r²SCAN predicts that CuAl (P6/mmm) has a density of states within about 0.2 eV of the Fermi level of 0.287 states/eV per atom.

HSE06 gives Ni5SiAs (P4/mmm) a density of states within about 0.2 eV of the Fermi level of 0.370 states/eV per atom.